DFT results

| compound | symmetry | case | functional | result |
|---|---|---|---|---|
| Ti2FeSi2 (titanium iron silicide) | C2/m | wavelength: 633, thickness: 10 | DFT (r2SCAN) | smallest principal plasma frequency ħω_p 1.87 eV; middle principal plasma frequency normalised by the highest 0.99; reflectance R at λ = 633 nm 55 %; localized surface plasmon resonance quality factor −ε1/ε2 at 633 nm 0.00; CIE 1976 lightness (L*) 77; a* (redness/greenness) 1 |
| 3R-tantalum disulfide | - | - | DFT (r2SCAN) | smallest principal plasma frequency ħω_p 0.60 eV; middle principal plasma frequency normalised by the highest 1; solar absorptance of a flat surface 69 %; visible light transmittance of a film 10 nm thick 72 %; localized surface plasmon resonance quality factor −ε1/ε2 at 633 nm 0.00; reflectance R at λ = 633 nm 22 % |
| Ho5Tl2Sb2 | Cmce | wavelength: 633, thickness: 10 | DFT-PBEsol | smallest principal plasma frequency ħω_p 1.59 eV; middle principal plasma frequency normalised by the highest 0.94; reflectance R at λ = 633 nm 41 %; localized surface plasmon resonance quality factor −ε1/ε2 at 633 nm 0.00; CIE 1976 lightness (L*) 71; a* (redness/greenness) 0.00 |
| ScV2Al4 | I4/mmm | wavelength: 633, thickness: 10 | DFT-PBEsol | smallest principal plasma frequency ħω_p 3.30 eV; middle principal plasma frequency normalised by the highest 0.97; reflectance R at λ = 633 nm 54 %; localized surface plasmon resonance quality factor −ε1/ε2 at 633 nm 0.00; CIE 1976 lightness (L*) 77; a* (redness/greenness) -4 |
| HfTe2 | P-3m1 | - | DFT (r2SCAN) | smallest principal plasma frequency ħω_p 0.79 eV; middle principal plasma frequency normalised by the highest 1; solar absorptance of a flat surface 56 %; visible light transmittance of a film 10 nm thick 50 %; localized surface plasmon resonance quality factor −ε1/ε2 at 633 nm 0.33; reflectance R at λ = 633 nm 54 % |
| TaNb3Te8 | P2/m | - | DFT (r2SCAN) | smallest principal plasma frequency ħω_p 1.51 eV; middle principal plasma frequency normalised by the highest 0.67; localized surface plasmon resonance quality factor −ε1/ε2 at 633 nm 0.00 |
| Mg3PtAl3Ge2 (magnesium platinum aluminum germanide) | P-62m | wavelength: 532, thickness: 10 | DFT-PBEsol | smallest principal plasma frequency ħω_p 3.70 eV; middle principal plasma frequency normalised by the highest 0.69; reflectance R at λ = 532 nm 58 %; localized surface plasmon resonance quality factor −ε1/ε2 at 532 nm 0.00; CIE 1976 lightness (L*) 81; a* (redness/greenness) 5 |
| Ti4O5 (titanium oxide) | I4/m | wavelength: 633, thickness: 10 | DFT (r2SCAN) | smallest principal plasma frequency ħω_p 3.03 eV; middle principal plasma frequency normalised by the highest 0.45; energy width ΔE of the transparent range above the lowest plasmon resonance 0.08 eV; reflectance R at λ = 633 nm 78 %; localized surface plasmon resonance quality factor −ε1/ε2 at 633 nm 1.48; CIE 1976 lightness (L*) 91 |
| Sr2Zn3Ge (strontium zinc germanide) | Cm | wavelength: 1000, thickness: 10 | DFT (r2SCAN) | smallest principal plasma frequency ħω_p 2.72 eV; middle principal plasma frequency normalised by the highest 0.84; reflectance R at λ = 1000 nm 52 %; localized surface plasmon resonance quality factor −ε1/ε2 at 1000 nm 0.00; CIE 1976 lightness (L*) 78; a* (redness/greenness) -2 |
| Sr3Al2Ge2 | Immm | - | DFT (r2SCAN) | smallest principal plasma frequency ħω_p 0.72 eV; middle principal plasma frequency normalised by the highest 0.90; solar absorptance of a flat surface 59 %; visible light transmittance of a film 10 nm thick 28 %; localized surface plasmon resonance quality factor −ε1/ε2 at 633 nm 0.00; reflectance R at λ = 633 nm 42 % |
| AlNb3N4 (aluminum niobium nitride) | Pm-3m | wavelength: 800, thickness: 10 | DFT-PBEsol | smallest principal plasma frequency ħω_p 8.36 eV; middle principal plasma frequency normalised by the highest 1; reflectance R at λ = 800 nm 93 %; localized surface plasmon resonance quality factor −ε1/ε2 at 800 nm 4.31; CIE 1976 lightness (L*) 95; a* (redness/greenness) -4 |
| Ta2Cr2C3 (tantalum chromium carbide) | C2/m | wavelength: 555, thickness: 200 | DFT-PBEsol | smallest principal plasma frequency ħω_p 2.28 eV; middle principal plasma frequency normalised by the highest 0.86; reflectance R at λ = 555 nm 50 %; localized surface plasmon resonance quality factor −ε1/ε2 at 555 nm 0.00; CIE 1976 lightness (L*) 76.3; a* (redness/greenness) 4 |
| Y3Bi2Te (yttrium bismuth telluride) | Immm | wavelength: 1310, thickness: 10 | r²SCAN+rVV10 | smallest principal plasma frequency ħω_p 3.75 eV; middle principal plasma frequency normalised by the highest 0.98; energy width ΔE of the transparent range above the lowest plasmon resonance 0.01 eV; reflectance R at λ = 1310 nm 58 %; localized surface plasmon resonance quality factor −ε1/ε2 at 1310 nm 1.27; CIE 1976 lightness (L*) 67 |
| TlMo6O17 (thallium molybdenum oxide) | P-3m1 | - | DFT (r2SCAN) | smallest principal plasma frequency ħω_p 0.02 eV; middle principal plasma frequency normalised by the highest 1; solar absorptance of a flat surface 65 %; visible light transmittance of a film 200 nm thick 54 %; localized surface plasmon resonance quality factor −ε1/ε2 at 555 nm 0.00; reflectance R at λ = 555 nm 2 % |
| intermetallic HfTi4Bi4 | I4/m | wavelength: 555, thickness: 200 | DFT-PBEsol | smallest principal plasma frequency ħω_p 2.13 eV; middle principal plasma frequency normalised by the highest 0.81; reflectance R at λ = 555 nm 48 %; localized surface plasmon resonance quality factor −ε1/ε2 at 555 nm 0.00; CIE 1976 lightness (L*) 75; a* (redness/greenness) 0.00 |
| intermetallic Sc2Cu2In | P4/mbm | - | DFT (r2SCAN) | smallest principal plasma frequency ħω_p 2.88 eV; middle principal plasma frequency normalised by the highest 0.49 |
| Sc3GeTe2 | Fddd | - | DFT (r2SCAN) | smallest principal plasma frequency ħω_p 2.92 eV; middle principal plasma frequency normalised by the highest 1; solar absorptance of a flat surface 60 %; visible light transmittance of a film 10 nm thick 36 %; localized surface plasmon resonance quality factor −ε1/ε2 at 633 nm 0.00; reflectance R at λ = 633 nm 39 % |
| Li4ReO5 (lithium rhenium oxide) | I4/m | - | DFT (r2SCAN) | smallest principal plasma frequency ħω_p 0.17 eV; middle principal plasma frequency normalised by the highest 0.05; solar absorptance of a flat surface 73 %; visible light transmittance of a film 10 nm thick 94 %; localized surface plasmon resonance quality factor −ε1/ε2 at 633 nm 0.00; reflectance R at λ = 633 nm 13 % |
| WZnAl2 | I4/mmm | wavelength: 633, thickness: 10 | DFT (r2SCAN) | smallest principal plasma frequency ħω_p 2.19 eV; middle principal plasma frequency normalised by the highest 1; reflectance R at λ = 633 nm 44 %; localized surface plasmon resonance quality factor −ε1/ε2 at 633 nm 0.00; CIE 1976 lightness (L*) 75; a* (redness/greenness) -1 |
| intermetallic Dy2Fe3Ni | R-3m | wavelength: 633, thickness: 10 | DFT (r2SCAN) | smallest principal plasma frequency ħω_p 3.33 eV; middle principal plasma frequency normalised by the highest 1; reflectance R at λ = 633 nm 60 %; localized surface plasmon resonance quality factor −ε1/ε2 at 633 nm 0.24; CIE 1976 lightness (L*) 80; a* (redness/greenness) 1 |
| Sc4C2As | Cmcm | wavelength: 633, thickness: 10 | DFT-PBEsol | smallest principal plasma frequency ħω_p 1.31 eV; middle principal plasma frequency normalised by the highest 0.91; reflectance R at λ = 633 nm 42 %; localized surface plasmon resonance quality factor −ε1/ε2 at 633 nm 0.00; CIE 1976 lightness (L*) 71; a* (redness/greenness) -1 |
| La3Bi2Te | Immm | - | DFT (r2SCAN) | smallest principal plasma frequency ħω_p 3.20 eV; middle principal plasma frequency normalised by the highest 0.99; solar absorptance of a flat surface 64 %; visible light transmittance of a film 200 nm thick 0.00 %; localized surface plasmon resonance quality factor −ε1/ε2 at 555 nm 0.00; reflectance R at λ = 555 nm 35 % |
| La8Ge5Te | I-4 | wavelength: 633, thickness: 10 | DFT-PBEsol | smallest principal plasma frequency ħω_p 1.77 eV; middle principal plasma frequency normalised by the highest 0.91; reflectance R at λ = 633 nm 47 %; localized surface plasmon resonance quality factor −ε1/ε2 at 633 nm 0.00; CIE 1976 lightness (L*) 75; a* (redness/greenness) -1 |
| BiReO4 | Cmcm | - | DFT (r2SCAN) | smallest principal plasma frequency ħω_p 0.63 eV; middle principal plasma frequency normalised by the highest 0.80; solar absorptance of a flat surface 52 %; visible light transmittance of a film 10 nm thick 69 %; localized surface plasmon resonance quality factor −ε1/ε2 at 633 nm 0.47; reflectance R at λ = 633 nm 51 % |
| Sn4Se4I | I4/m | - | r²SCAN+rVV10 | smallest principal plasma frequency ħω_p 1.74 eV; middle principal plasma frequency normalised by the highest 0.38; solar absorptance of a flat surface 55 %; visible light transmittance of a film 10 nm thick 19 %; localized surface plasmon resonance quality factor −ε1/ε2 at 633 nm 0.00; reflectance R at λ = 633 nm 50 % |
| La2MoN3 (lanthanum molybdenum nitride) | Immm | - | DFT (r2SCAN) | smallest principal plasma frequency ħω_p 2.23 eV; middle principal plasma frequency normalised by the highest 0.81; solar absorptance of a flat surface 58 %; visible light transmittance of a film 10 nm thick 46 %; localized surface plasmon resonance quality factor −ε1/ε2 at 633 nm 0.00; reflectance R at λ = 633 nm 47 % |
| La3Ta2N6 (lanthanum tantalum nitride) | I4/mmm | - | DFT (r2SCAN) | smallest principal plasma frequency ħω_p 0.37 eV; middle principal plasma frequency normalised by the highest 1; solar absorptance of a flat surface 69 %; visible light transmittance of a film 200 nm thick 13 %; localized surface plasmon resonance quality factor −ε1/ε2 at 555 nm 0.00; reflectance R at λ = 555 nm 28 % |
| Pr5Si4 (praseodymium silicide) | P4_12_12 | wavelength: 633, thickness: 10 | DFT-PBEsol | smallest principal plasma frequency ħω_p 1.11 eV; middle principal plasma frequency normalised by the highest 0.79; reflectance R at λ = 633 nm 46 %; localized surface plasmon resonance quality factor −ε1/ε2 at 633 nm 0.00; CIE 1976 lightness (L*) 73; a* (redness/greenness) 1 |
| Y2ZrN3 | P-3m1 | - | DFT (r2SCAN) | smallest principal plasma frequency ħω_p 3.57 eV; middle principal plasma frequency normalised by the highest 1; solar absorptance of a flat surface 46 %; visible light transmittance of a film 10 nm thick 91 %; localized surface plasmon resonance quality factor −ε1/ε2 at 633 nm 0.46; reflectance R at λ = 633 nm 27 % |
| Sc2HCl2 | C2/m | - | DFT (r2SCAN) | smallest principal plasma frequency ħω_p 0.20 eV; middle principal plasma frequency normalised by the highest 0.92; solar absorptance of a flat surface 70 %; visible light transmittance of a film 10 nm thick 49 %; localized surface plasmon resonance quality factor −ε1/ε2 at 633 nm 0.00; reflectance R at λ = 633 nm 32 % |
| Pd3Ge4 (palladium germanide) | R-3m | wavelength: 633, thickness: 10 | DFT-PBEsol | smallest principal plasma frequency ħω_p 5.23 eV; middle principal plasma frequency normalised by the highest 1; reflectance R at λ = 633 nm 60 %; localized surface plasmon resonance quality factor −ε1/ε2 at 633 nm 0.39; CIE 1976 lightness (L*) 82; a* (redness/greenness) 0.00 |
| Li3H2 | R-3m | - | r²SCAN+rVV10 | smallest principal plasma frequency ħω_p 2.24 eV; middle principal plasma frequency normalised by the highest 1; solar absorptance of a flat surface 53 %; visible light transmittance of a film 10 nm thick 89 %; localized surface plasmon resonance quality factor −ε1/ε2 at 633 nm 0.00; reflectance R at λ = 633 nm 50 % |